Calculated properties

## Sc8CTe4Se3 (space group No. 166)
r2SCAN results
volume-normalized absorption cross section of a small nanosphere in water (400–700 nm): 15 μm²/μm³
volume-normalized absorption cross section of a small nanosphere in water (700–1350 nm): 10 μm²/μm³

## SrGaBi2 (space group No. 129)
r2SCAN+rVV10 results
main component V_zz of the EFG tensor at Sr: -0.73 ×10²¹ V/m²
asymmetry parameter of the electric field gradient at Sr: 0.00
size of the Sr NMR quadrupolar coupling C_Q: 5.42 MHz
frequency of the uppermost Sr NQR line: 0.903 MHz
main component V_zz of the EFG tensor at Ga: -3.10 ×10²¹ V/m²
asymmetry parameter of the electric field gradient at Ga: 0.00

## CsMn2SnBr8 (space group No. 147)
r2SCAN+U+rVV10 results
VB effective density of states at 300 K: 6e+20 cm^-3
energy separation to the next valence band of the same spin: 0.71 eV
absolute VBM↑–VBM↓ separation: 0.47 eV

## C13H10N2O (space group P21)
r2SCAN+rVV10 results
avg. Bader vol. (C): 9.9 Å^3
avg. Bader vol. (H): 5.7 Å^3
avg. Bader vol. (O): 15.6 Å^3
avg. Bader vol. (N): 14.2 Å^3

## PbPaF7 (space group P21/m)
r2SCAN results
5f orbital population per Pa atom (occupied states): 1.3
barycentre of the filled part of the Pa 5f band referenced to the valence band edge E_v: -2.40 eV
2p orbital population per F atom (occupied states): 5.4
barycentre of the filled part of the F 2p band referenced to the valence band edge E_v: -2.29 eV

## Ta2Ni3Se8 (space group No. 55)
r2SCAN results
mean net atomic charge of Ni from Bader analysis: 0.34 e
mean net atomic charge of Ta from Bader analysis: 1.78 e
mean net atomic charge of Se from Bader analysis: -0.57 e

## Ba3CaBi6Se13 (space group No. 11)
r2SCAN+rVV10 results
distance between the nearest bismuth and selenium atoms: 2.71 Å
distance between the nearest calcium and selenium atoms: 2.95 Å
distance between the nearest barium and selenium atoms: 3.27 Å

## Rb2Pt2Cd (space group No. 166)
r2SCAN+rVV10 results
CIELAB lightness: 69
a* value: 0.00
colour coordinate b*: 14
C*_ab: 14

## Er2RhSi3 (space group No. 194)
r2SCAN results
g(E_F): 0.25 per eV per atom

## BiCoF5 (space group No. 15)
r2SCAN+U results
electron DOS mass m_de: 13 mₑ
effective DOS N_c (T = 300 K): 1.1e+21 cm^-3
gap to the next-higher conduction band in the same spin channel: 0.15 eV
hole effective mass m_p*: 21 mₑ
valence-band density-of-states effective mass: 14 mₑ
VB effective density of states at 300 K: 1.2e+21 cm^-3

## SnNbSe2 (space group No. 194)
r2SCAN results
ħω_p: 3.90 eV
v_F,rms: 6.76 ×10⁵ m/s
resistivity–mean free path product (ρλ): 26.2 ×10⁻¹⁶ Ω m²
largest principal plasma frequency: 4.53 eV
ρλ product along the best axis: 20.0 ×10⁻¹⁶ Ω m²

## NaVMo2O8 (space group No. 12)
r2SCAN+U results
effective hole mass parallel to b: 2.6 mₑ
hole effective mass at 2° from the a axis: 6.8 mₑ